orthorhombic TaCo₅ (No. 65) | r²SCAN+rVV10, from the Fermi surface | mean plasma frequency: 3.96 eV
L11 NiCu | r²SCAN, with independent particles | optical constant k of the film at 248 nm: 1.48 | n_film(248 nm): 1.77
C15 LaNi2 (Fd-3m) | r2SCAN | Drude plasma frequency calculated with r2SCAN: 3.68 eV | 300 K resistivity of 8-nm-wide square nanowires calculated with the r²SCAN functional: 42.6 micro-ohm cm | phonon contribution to the resistivity at 77 K (Ziman formula, r2SCAN meta-GGA): 6.84 micro-ohm cm | Drude relaxation time at 300 K (r2SCAN): 11.0 fs | r2SCAN relative temperature coefficient of the electron-phonon resistivity, d(ln ρ)/dT, at 300 K: 0.345 % per K | resistivity anisotropy ρ_max/ρ_min (r2SCAN): 1.00
cubic CeMn₃Cr₄O₁₂ (No. 204) | r²SCAN+U | shear modulus μ: 115 GPa | Young's modulus (Y): 293 GPa
tetragonal Li₃TiIn₄ (No. 123) | r2SCAN | ρ: 5.76 g/cm3 | signed distance to the hull of all other phases (positive above): 38 meV/atom | D(EF): 0.41 per eV per atom
triclinic AgMn₂(PO₄)₂ (No. 2) | r²SCAN+U | E_f: -2.15 eV/atom
orthorhombic Hf₂ZrN₄ (No. 63), (001)-oriented surface | r²SCAN+rVV10 | ionisation energy: 5.38 eV
tetragonal Ba₄BiAsO (No. 107) | HSE06, on the structure from r²SCAN, of the electrons alone, at long wavelengths | birefringence Δn calculated with HSE06: 0.082 | n_HSE06: 2.801
orthorhombic Pd₃Pb₂P (No. 36) | Ziman's formula (on r²SCAN's electron-phonon coupling, with PBEsol's spin-orbit correction) | relative increase in electron-phonon resistivity with temperature at 300 K in r²SCAN (spin-orbit correction included, if any): 0.351 % per K
orthorhombic Ca₂InPN₄ (No. 31) | r2SCAN | E_f: -0.86 eV/atom
tetragonal BaNb₄O₆ (No. 123) | r²SCAN, from the optical spectrum | free-carrier plasma frequency ωp: 3.29 eV
rhombohedral InGeSe (No. 166) | HSE06 | calculated bandgap energy: 0.79 eV
orthorhombic HfTaRe (No. 74), (031)-oriented surface | r2SCAN | workfunction: 3.64 eV
monoclinic ZrTeSe (No. 11) | HSE06 | calculated minimum direct band gap: 0.57 eV | calculated SOC-corrected band gap: 0.11 eV | ρ: 5.24 g/cm3 | signed distance to the hull of all other phases (positive above): 2 meV/atom
pyroxene-type BiGaO₃ | HSE06 | calculated bandgap energy: 3.09 eV
monoclinic CdAl₄As₄S (No. 8), (510)-oriented surface | r2SCAN | surface energy γ: 0.70 J/m2
Hf2AgN (Cmcm) | HSE06 (remark: without scattering by electrons; metallic, and in good metals electrons carry most of the heat; the lattice part leaves out scattering by electrons, so may be too high) | lattice thermal conductivity along the a axis at 300 K from the Boltzmann transport equation with HSE06: 12.03 W m⁻¹ K⁻¹ | lattice thermal conductivity along the b axis at 300 K from the Boltzmann transport equation with HSE06: 3.90 W m⁻¹ K⁻¹ | lattice thermal conductivity along the c axis at 300 K (BTE, HSE06): 9.57 W m⁻¹ K⁻¹ | directionally averaged lattice thermal conductivity κL of the isotopically pure crystal at 300 K from the HSE06 phonon BTE: 8.69 W m⁻¹ K⁻¹ | lattice contribution to the thermal conductivity at 300 K, maximum over all directions (Boltzmann transport, HSE06): 12.03 W m⁻¹ K⁻¹
γ-ZrH, (101)-oriented surface | r2SCAN | surface energy γ: 1.63 J/m2
Sc4In2O9 (P-3c1) | PBE0 | high-frequency relative permittivity: 4.02 | minimum optical phonon frequency at q = 0: 88 cm⁻¹ | top of the phonon spectrum at Γ with the LO–TO correction applied: 703 cm⁻¹
ZrOsSi (Pnma) | r2SCAN | charge-current spin polarization Pj (majority spin positive): 0.00 % | lowest plasma frequency ωp along any direction: 0.79 eV | maximum plasma frequency over all directions: 1.16 eV | ρ0λ: 143.9 10⁻¹⁶ Ω m² | ρλ along the best axis: 131.7 10⁻¹⁶ Ω m² | resistivity times electron mean free path along the axis where the product is largest: 155.2 10⁻¹⁶ Ω m²
SrCa3O4 (Pm-3m), temperature: 300 | Boltzmann equation in the hybrid HSE06 | mean phonon thermal conductivity at 300 K from Boltzmann transport with the HSE06 hybrid functional: 10.50 W m⁻¹ K⁻¹ | lattice thermal conductivity along the least conductive direction at 300 K (BTE, HSE06): 10.50 W m⁻¹ K⁻¹ | lattice thermal conductivity anisotropy ratio κ_max/κ_min at 300 K (BTE, HSE06): 1.00 | avg. phonon linewidth/frequency (300 K, BTE, HSE06): 2.97 % | fractional contribution of the wave-like channel to κph at T = 300 K (BTE, HSE06 force constants): 3.69 %
Ba3MgSn3 (Cmcm) | r2SCAN | atomic volume: 37.5 Å³ per atom
monoclinic Ti₅O₂ (No. 15), (001)-oriented surface | r2SCAN | surface energy γ: 2.22 J/m2
SiTe2 (C2/c), temperature: 600, bands: hse06, carriers: holes, doping: 19 | phonons at Γ and the response to a field (r²SCAN+rVV10) | AMSET input static dielectric constant ε0: 11.1 | effective polar optical phonon energy ħω_po: 21 meV
orthorhombic FeIrO₄ (No. 65) | HSE06 | calculated minimum direct band gap: 1.33 eV
orthorhombic Th₅AsS₄ (No. 71) | r2SCAN | ρ: 9.36 g/cm3 | signed distance to the hull of all other phases (positive above): 9 meV/atom | cohesion energy: 6.38 eV/atom | D(EF): 0.62 per eV per atom
hexagonal HfTi₆Sn₄ (No. 187) | r2SCAN | E_f: -0.26 eV/atom
hexagonal Ti₅Al₃N (No. 193) | r2SCAN | principal plasma energy ratio ħω_p,mid/ħω_p,max: 0.55 | solar-weighted absorptance of a planar surface: 44 % | T_vis (daylight, 10 nm thick film): 27 % | Q_LSP (−ε′/ε″) at 633 nm: 0.17 | optical reflectance for 633 nm light: 58 % | polarization contrast in reflectance at 633 nm: 3 points
rhombohedral CsSn₂(AsO₄)₃ (No. 167) | HSE06 | E_f: -1.49 eV/atom
Mn2Cr3O12 (P21/c) | r2SCAN | bulk modulus B: 31 GPa
tetragonal RbNb₄HO₅ (No. 123) | r2SCAN | calculated bandgap energy: 0.00 eV
orthorhombic Dy₅Ru₂Te₂ (No. 63), temperature: 300 | r2SCAN | four-phonon contribution to the total scattering rate of heat-carrying phonons at 300 K (r2SCAN): 9 % | Λ50 at 300 K (phonon BTE, r2SCAN): 8.2 nm